Compound	Symmetry	Case	Method	Remark	Result
IrSi	Pnma	migration of the vanadium interstitial, lattice constants ordered as b < a < c	r2SCAN meta-GGA	-	Bader charge of V (at the transition state) 1.24 e; magnetic moment of V (at the transition state) 0.89 μB; relaxation volume (at the transition state) 17.9 Å³; shortest V-Si distance (at the transition state) 2.34 Å; shortest V-Ir distance (at the transition state) 2.34 Å
SiH3CH3* → CH3* + SiH3* on tetragonal MoSi2(112) (Si-terminated) with 6.5 Br/nm² preadsorbed	-	simulation cell of 1.24 nm² in the surface plane	r²SCAN+rVV10//rev-vdW-DF2	the same calculation in rev-vdW-DF2 missed its lab check on clean surfaces' barriers; the surface itself rearranges; the layer rearranges into a higher form than its reference, and a lower one may exist; the layer has a lower arrangement that the search missed	reverse activation barrier from the separately adsorbed products 2.70 eV
non-crystalline In-Ga oxide of metal composition In:Ga = 1:1	-	In atom (bonded to 5 O; 3.90 Å from the defect) at an O vacancy with one H 2.6 Å away (charge -1; as H on metal; the missing O was bonded to 2 In and 1 Ga; the metals nearest to the vacant site are Ga at 1.6 Å, In at 1.9 Å, In at 2.0 Å, Ga at 3.6 Å and In at 3.7 Å)	HSE06 on r²SCAN geometries	such values missed their lab check, which had only other elements; a learned potential made the glass; metals trap two of the electrons, and in HSE06 such forms are almost never as stable as charge +1	quadrupole coupling C_Q of ¹¹⁵In -165 MHz
N2O(ads) → N2(ads) + O(ads) on MeCp-covered Ir(111) (1.9 MeCp/nm²)	-	simulation cell of 1.61 nm² in the surface plane	RPBE//rev-vdW-DF2	the clean surface's cell may differ in width	energy of the transition state less that on the clean surface, both relative to the gas -0.12 eV
amorphous 1:4:1 indium-gallium-zinc oxide	-	O atom (bonded to 1 In and 2 Ga; 3.44 Å from the defect) at interstitial H (charge -1; as a hydroxyl; nearest metals Ga at 2.4 Å, In at 2.7 Å, Ga at 3.0 Å, Ga at 3.3 Å and Ga at 3.4 Å)	LAK on r²SCAN geometries	such values missed their lab check; a learned potential made the glass; metals trap two of the electrons, and in HSE06 such forms are almost never as stable as charge +1; includes a lasting rearrangement of the glass	quadrupole coupling C_Q of ¹⁷O 6.29 MHz
amorphous InGaZnO4 of low density (5.24 g/cm³)	-	hydroxyl's O at interstitial H (charge +1)	r²SCAN with half a core hole	such values missed their lab check; a learned potential made the glass; some sites aren't minima in HSE06; some sites include a lasting rearrangement of the glass	onset of the O K-edge absorption (where the cross-section reaches 0.25 Mb, with 1 eV broadening, calibrated to ZnO's measured peak, mean over the 6 sites where it's bonded to 2 In and 1 Zn) 533.28 eV; onset of the O K-edge absorption (where the cross-section reaches 0.25 Mb, with 1 eV broadening, calibrated to ZnO's measured peak, mean over the 5 sites where it's bonded to 1 In and 1 Ga) 533.80 eV; onset of the O K-edge absorption (where the cross-section reaches 0.25 Mb, with 1 eV broadening, calibrated to ZnO's measured peak, mean over the 3 sites where it's bonded to 1 In, 1 Ga and 1 Zn) 534.13 eV; onset of the O K-edge absorption (where the cross-section reaches 0.25 Mb, with 1 eV broadening, calibrated to ZnO's measured peak, mean over the 3 sites where it's bonded to 3 Zn) 533.95 eV; centroid of the O K-edge absorption (over 528 to 548 eV, with 1 eV broadening, calibrated to ZnO's measured peak, mean over 36 sites) 540.06 eV
initially bare α-Al2O3(1-102), after replacing 8.2 O per nm² by S	-	reaction O(surface) + 1/2 S2(g) → S(surface) + 1/2 O2(g), lateral cell area of 1.22 nm²	r²SCAN+rVV10	not checked against measurements; a rebuilt layer, which a real surface needn't reach	mean reaction energy (from zero up to this coverage) 2.47 eV
amorphous In-Ga oxide (In:Ga = 2:1)	-	O atom (neighbours Ga at 1.95 Å (which has 6 O), Ga at 1.96 Å (5 O), In at 2.14 Å (6 O), Ga at 2.27 Å (5 O)), defect-free, quenched sample 2, 1 eV broadening, energy scale calibrated to ZnO's measured peak	LAK with a full core hole on r²SCAN geometries	such values missed their lab check; a learned potential made the glass	onset of the O K-edge absorption (where the cross-section reaches 0.25 Mb) 531.90 eV; centroid of the O K-edge absorption (over 528 to 548 eV) 538.93 eV; peak energy of the O K-edge absorption (1st of 2 peaks) 534.8 eV; peak energy of the O K-edge absorption (2nd of 2 peaks) 540.7 eV
amorphous 1:1:2 indium-gallium-zinc oxide	-	O atom (neighbours Zn at 1.90 Å (which has 4 O), Zn at 1.92 Å (4 O), Zn at 1.97 Å (4 O), Zn at 2.05 Å (4 O)), quenched structure 5, no defects, broadening of 1 eV, energy axis shifted so the ZnO peak matches experiment	r²SCAN with a full core hole	such values missed their lab check; a learned potential made the glass	onset of the O K-edge absorption (where the cross-section reaches 0.25 Mb) 532.33 eV; centroid of the O K-edge absorption (over 528 to 548 eV) 538.87 eV; peak energy of the O K-edge absorption (1st of 3 peaks) 534.6 eV; peak energy of the O K-edge absorption (2nd of 3 peaks) 536.5 eV; peak energy of the O K-edge absorption (3rd of 3 peaks) 545.4 eV
Eu-doped monoclinic ZrO2 (P21/c) with Eu on 6.25% of cation sites and charge-compensating vacancies on 1.56% of O sites	-	zero pressure, one Zr30Eu2O63 SQS	r2SCAN meta-GGA	-	mean static permittivity (at fixed strain) 20.0; lowest principal static permittivity (at fixed strain) 16.9; middle principal static permittivity (at fixed strain) 20.6; highest principal static permittivity (at fixed strain) 22.4
gas-phase reaction VCl3(OSiMe3) → VCl3 + OSiMe3	-	-	a collision-limit estimate on CCSD(T)//PBE0-D3(BJ)	not checked against measurements; the program warned about an electronic state	log10 of an upper bound on the high-pressure rate constant in s⁻¹ (200 °C) -25.7; log10 of an upper bound on the high-pressure rate constant in s⁻¹ (300 °C) -17.8; log10 of an upper bound on the high-pressure rate constant in s⁻¹ (400 °C) -12.3
reaction Al(CH3)* → Al* + CH3* on Al/Ir-terminated IrAl(110) precovered with 9.8 Al per nm²	-	simulation cell of 1.02 nm² in the surface plane	optB88-vdW//rev-vdW-DF2	the same calculation in rev-vdW-DF2 missed its lab check on clean surfaces' barriers; the search may have missed a lower arrangement of the layer	reverse activation barrier from the separately adsorbed products 0.74 eV; energy of the transition state less that on the clean surface, both relative to the gas -0.16 eV